DFT results

La4O4SeS2 (Amm2) by HSE06 => calculated E_g 3.17 eV
Cs2NaAmBr6 (Fm-3m) by r²SCAN+rVV10 => formation energy per atom -1.96 eV/atom
Ba3GaS4Br (Pnma) by r²SCAN + spin-orbit coupling => spin splitting of the valence band 0.00 meV, k-linear spin-splitting coefficient of the valence band 0.00 eV Å, conduction-band spin splitting Δ_c 0.00 meV, linear spin-splitting coefficient of the conduction band 0.00 eV Å
La3Ag3Zn8 (Immm) by r2SCAN => shear modulus G 22.9 GPa, Young's modulus 62.2 GPa, Poisson ratio (ν) 0.36, density 7.53 g/cc, bulk modulus under hydrostatic loading 74.0 GPa, universal anisotropy index (5G_V/G_R + K_V/K_R − 6) 3.5
NiIr8 (I4/mmm) by r2SCAN => calculated E_g 0.00 eV
HoTm5N6 (C2/m) by r2SCAN => formation energy per atom -2.12 eV/atom
BaNiPuS3 (Cmcm) by r2SCAN => orbital-resolved DOS at E_F for Ba 5d (eV⁻¹ per Ba atom) 0.054, orbital-resolved DOS at E_F for Ni 3d (eV⁻¹ per Ni atom) 0.67, orbital-resolved DOS at E_F for Pu 6d (eV⁻¹ per Pu atom) 0.066, orbital-resolved DOS at E_F for Pu 5f (eV⁻¹ per Pu atom) 1.65, orbital-resolved DOS at E_F for S 3p (eV⁻¹ per S atom) 0.065
Ca2Ga2Al5 (P4/mmm) by r2SCAN => ε_2^inter(0.5 eV) 64, ε_2^inter(0.75 eV) 34, ε_2^inter(1 eV) 30, ε_2^inter(1.25 eV) 24, ε_2^inter(1.5 eV) 26, ε_2^inter(2 eV) 41
V3AlB4 (Pmmm) by r2SCAN => ε_2^inter(0.5 eV) 35, ε_2^inter(0.75 eV) 32, ε_2^inter(1 eV) 30, ε_2^inter(1.25 eV) 24, ε_2^inter(1.5 eV) 21, ε_2^inter(2 eV) 21
ZrZn2Al5 (I4/mmm) by r2SCAN => ε_2^inter(3 eV) 24, ε_2^inter(5 eV) 5.9
(C4N2S6F4)(AsF6)2 (P-1) by r²SCAN+rVV10 shifted to the HSE06 gap => refractive index at 589 nm in a direction 57° from the b axis 0.00, principal refractive index at 589 nm (axis inclined 32° to c) 1.84, refractive index at 589 nm for light polarized at 33° to a 2.11
NiPdO3 (Imm2) by r²SCAN+U => magnetization M 0.00 μ_B/atom
CoPdPt (Cmcm) by r2SCAN => N(E_F) with SOC 0.70 per eV per atom
FeBr2F2 (Cmmm) by r²SCAN+U+rVV10 => average volume per atom 19.9 Å³/atom
NiCuBi (P4/nmm) by r2SCAN => L* (CIELAB colour) 80, CIELAB a* -3, b* 8, chroma (C*_ab) 9
Rb2Sc2Sb2S (I4/mmm) by r²SCAN+rVV10 => rubidium 4p occupation number per atom 6.0, band center ε_4p − E_F of occupied Rb states -12.11 eV, scandium 3d occupation number per atom 1.7, band center ε_3d − E_F of occupied Sc states -2.71 eV, antimony 5s occupation number per atom 1.7, band center ε_5s − E_F of occupied Sb states -8.59 eV
Ca3Te2Se (Immm) by r²SCAN+rVV10 => bulk modulus K 45 GPa
VNi9Si2 (P4/mmm) by r2SCAN => magnetization 0.019 T, spin polarization at E_F 31 %
tetragonal ADA (NH6AsO4) by r2SCAN => nitrogen 2p occupation number per atom 4.2, occupied N 2p band center relative to the valence band maximum -6.23 eV, hydrogen 1s occupation number per atom 0.4, occupied H 1s band center relative to the valence band maximum -6.28 eV, arsenic 4s occupation number per atom 0.5, occupied As 4s band center relative to the valence band maximum -8.28 eV
Ba2(PO4)I (P2_1/c) by r2SCAN => electron effective mass m* along a direction tilted 4° from the reciprocal axis a* 0.97 m₀, effective mass of electrons in the plane perpendicular to that direction 0.42 m₀
AgCrTeO6 (Cc) by r2SCAN => bulk modulus K 105 GPa
PuIr4B4 (P42/n) by r2SCAN => nearest-neighbour B–B distance 1.86 Å, Ir–B nearest-neighbor distance 2.09 Å, Pu–B nearest-neighbor distance 2.88 Å
Hf3InCN (P-3m1) by r2SCAN => average volume per atom 15.4 Å³/atom
NaCl-type PrO by r2SCAN => orbital-resolved DOS at E_F for Pr 5d (eV⁻¹ per Pr atom) 0.68, orbital-resolved DOS at E_F for O 2p (eV⁻¹ per O atom) 0.084
LiSr2TcH6 (P-3m1) by r2SCAN => electron eff. mass (ab plane) 1.1 m₀, electron effective mass along [001] 1.7 m₀
LiWMoO3(PO4)2 (Cm) by HSE06 => calculated E_g 2.47 eV
LiPmS2 (R-3m) by r2SCAN (remark: 4f levels left out) => calculated E_g 2.14 eV
Sc4SnC2S (P-6m2) by r2SCAN (remark: metallic, and in good metals electrons carry most of the heat) => B/G 1.42, longitudinal wave velocity 7.08 km s⁻¹, transverse acoustic velocity 4.27 km s⁻¹, mean sound speed 4.72 km s⁻¹, Debye temperature 549 K, minimum lattice thermal conductivity 1.3 W m⁻¹ K⁻¹
MnAl2Sb2(PO4)6 (P21/c) by HSE06 => size of the largest magnetic moment inside any manganese atomic sphere 4.34 Bohr magnetons
YMgPd2 (P4/mmm) by r2SCAN => Mg–Pd nearest-neighbor distance 2.81 Å, Y–Pd nearest-neighbor distance 2.99 Å
CaLaCu2Ga2 (P-3m1) by r2SCAN => Bader volume averaged over Ca sites 14.2 Å^3, Bader volume averaged over La sites 23.5 Å^3, Bader volume averaged over Cu sites 21.4 Å^3, Bader volume averaged over Ga sites 24.5 Å^3
LiPtInO4 (Imma) by r2SCAN => hole effective mass along the b axis 1.5 m₀, effective mass of holes in the c direction 1.5 m₀, hole effective mass along the a axis 5.9 m₀